{"compound": "F (elemental fluorine)", "space_group": "Fmmm", "system": "under 2 GPa pressure", "method": "RS-DDH", "calculated band-gap energy [eV]": 10.03}